Calculated properties

## hexagonal AlNbO3(10-13) surface in P-62m, no. 189
r²SCAN results
remark: may be polar
surface energy γ: 2.11 J/m2

## monoclinic PdP2 in C2/c, no. 15
HSE06 results
mean atomic volume: 16.7 Å³/atom